crystal & space group & case & functional & remark & result \\
\hline
In5NAs3Sb & R3m & Te substituting for Sb, 1 in 4 & DFT (r2SCAN) & - & substitutional energy -0.6 eV \\
cubic potassium sodium iridium hydride K$_{2}$NaIrH$_{6}$ & Fm$\bar{3}$m & (110) slab, 8.5-Å-thick slab & DFT (r2SCAN) & - & CBM depth below vacuum 2.1 eV \\
orthorhombic ordered In$_{0.375}$Ga$_{0.625}$P$_{0.875}$As$_{0.125}$ & Pmm2 & Pb$_\text{Ga}$ center (site 4 of 5), substituted fraction x = 1/10 & DFT (PBEsol) & doubtful & substitutional energy 1.8 eV \\
triclinic Ga$_{2}$In$_{5}$AsSb$_{6}$ & P1 & As$_\text{Ga}^{0}$ center (next to 4 Sb), supercell size: 28 atoms & hybrid DFT (HSE06) & - & calculated E$_{gap}$ (HOMO-LUMO) 0.000 eV \\